{"compound": "bare monoclinic HfO2(-111)", "system": "F atom (bonded to 2 Hf of the surface) of the adsorbed product of the step MoF6 → MoF5* + F*, coverage 0.76 per nm²", "method": "HSE06 ΔSCF on r2SCAN+rVV10 geometries", "remark": "its lab check passed, but had no case like this; the product may have lower forms", "F 1s XPS peak position on a binding-energy scale zeroed at the adsorbate-free surface's vacuum level and calibrated with one measured line [eV]": 690.23}
{"compound": "α-Al2O3 (0001) (hydroxylated, bridging OH: 15.3 nm⁻²)", "system": "F atom (bonded to 2 Al of the surface) of reacted SnF4 (split into F3HOSn (with OH from the slab, on O) and F (on Al)), coverage 0.73 per nm²", "method": "PBEsol ΔSCF on r2SCAN+rVV10 geometries", "remark": "its lab check passed, but had no case like this; other products may be lower", "F 1s XPS peak position on a binding-energy scale zeroed at the adsorbate-free surface's vacuum level and calibrated with one measured line [eV]": 689.42}
{"compound": "amorphous SiO2 with 4.1 Si-CH3 per nm²", "system": "F atom (bonded to Si of the surface) of reacted F2 (split into F (on Si) and CH3F (with CH3 from the slab, with no bond to the surface)), coverage 0.69 per nm²", "method": "PBEsol ΔSCF on r2SCAN+rVV10 geometries", "remark": "its lab check passed, but had no case like this; one small patch, and a learned potential made the glass; other products may be lower", "F 1s XPS peak position on a binding-energy scale zeroed at the adsorbate-free surface's vacuum level and calibrated with one measured line [eV]": 691.60}
{"compound": "bare amorphous InGaZnO4", "system": "F atom (bonded to W, and to Ga of the surface) of intact adsorbed WF6, coverage 0.86 per nm²", "method": "r2SCAN ΔSCF on r2SCAN+rVV10 geometries", "remark": "its lab check passed, but had no case like this; one small patch, and a learned potential made the glass; partly dissociated, with a bond stretched by over 18%; a bond of the surface opens", "F 1s XPS peak position on a binding-energy scale zeroed at the adsorbate-free surface's vacuum level and calibrated with one measured line [eV]": 691.59}
{"compound": "bare (100)-oriented silicon surface with asymmetric dimers in a primitive (2×2) pattern", "system": "F atom (bonded to Si; one of 2 alike) of intact adsorbed SiF2, coverage 0.85 per nm²", "method": "PBEsol ΔSCF on r2SCAN+rVV10 geometries", "remark": "its lab check passed, but had no case like this", "F 1s XPS peak position on a binding-energy scale zeroed at the adsorbate-free surface's vacuum level and calibrated with one measured line [eV]": 690.91}
{"compound": "0.25 ML O(hcp)/Ru(0001)-(2×2)", "system": "F atom (bonded to 2 Ru of the surface) of reacted CF2 (split into CF (on Ru) and F (on Ru)), coverage 0.99 per nm²", "method": "RPBE ΔSCF on r2SCAN+rVV10 geometries", "remark": "its lab check passed, but had no case like this; other products may be lower", "F 1s binding energy (referenced to the Fermi level, calibrated to one measured line) [eV]": 682.85}
{"compound": "bare CoSi2(111), ending in a Si-Co-Si trilayer", "system": "F atom (in F4Mo; bonded to Mo, and to Si of the surface) of reacted MoF6 (split into F4Mo (on Co and Si) and 2 × F (on Si)), coverage 0.91 per nm²", "method": "PBEsol ΔSCF on r2SCAN+rVV10 geometries", "remark": "its lab check passed, but had no case like this; other products may be lower", "F 1s binding energy (referenced to the Fermi level, calibrated to one measured line) [eV]": 685.63}
{"compound": "Mo(110), with half a layer of O in threefold hollows (2×1)", "system": "F atom (in F5W; bonded to W, and to Mo of the surface; one of 2 alike) of the adsorbed product of the step WF6 → WF5* + F*, coverage 0.89 per nm²", "method": "r2SCAN ΔSCF on r2SCAN+rVV10 geometries", "remark": "its lab check passed, but had no case like this; the product may have lower forms", "F 1s binding energy (referenced to the Fermi level, calibrated to one measured line) [eV]": 684.36}
{"compound": "NH2/NH-terminated a-Si3N4 (4.3 NH2 nm⁻², 4.3 NH nm⁻²)", "system": "F atom (bonded to Si of the surface; F-surface Si 1.61 Å) of reacted XeF2 (split into Xe (with no bond to the surface) and 2 × F (on Si)), coverage 0.86 per nm²", "method": "HSE06 ΔSCF on r2SCAN+rVV10 geometries", "remark": "its lab check passed, but had no case like this; one small patch, and a learned potential made the glass; the surface is metastable, as it has a lower form; other products may be lower", "F 1s XPS peak position on a binding-energy scale zeroed at the adsorbate-free surface's vacuum level and calibrated with one measured line [eV]": 690.29}
{"compound": "bare NiAl(110)", "system": "F atom (bonded to 2 Al of the surface) of reacted SF4 (split into S (on Al and Ni), 2 × F (on Al and Ni) and 2 × F (on Al)), coverage 1.08 per nm²", "method": "r2SCAN ΔSCF on r2SCAN+rVV10 geometries", "remark": "its lab check passed, but had no case like this; other products may be lower", "F 1s binding energy (referenced to the Fermi level, calibrated to one measured line) [eV]": 684.98}
{"compound": "bare, unpassivated (100) TiN", "system": "F atom (in C4F6; bonded to C; F-C 1.30 Å; one of 2 alike) of reacted octafluorocyclobutane (split into C4F6 (on Ti) and 2 × F (on Ti)), coverage 0.86 per nm²", "method": "r2SCAN ΔSCF on r2SCAN+rVV10 geometries", "remark": "its lab check passed, but had no case like this; other products may be lower; a charge-transfer final state, so the main line may lie higher", "F 1s binding energy (referenced to the Fermi level, calibrated to one measured line) [eV]": 689.30}
{"compound": "bare NiSi(010), in the setting Pnma, whose b is the shortest axis", "system": "F atom (bonded to C; one of 6 alike) of intact adsorbed hexafluoroacetylacetone (enol), coverage 0.89 per nm²", "method": "PBEsol ΔSCF on r2SCAN+rVV10 geometries", "remark": "its lab check passed, but had no case like this; the thin slab distorts; the surface is metastable, as it has a lower form", "F 1s binding energy (referenced to the Fermi level, calibrated to one measured line) [eV]": 687.74}